We ran r2SCAN on Al substituting for Ni in RuCoNi2Si8 (P4/mmm) (1 in 4) (remark: doubtful: it includes the strain energy of another functional's geometry) and found that its substitution energy E_sub is 2.20 eV.
When Zn substituting for Tl in Mo3TlTe3 (P63/m) (1 in 4) is calculated with PET-MAD-S 1.6 (machine-learned potential), the substitution energy E_sub is 1.46 eV.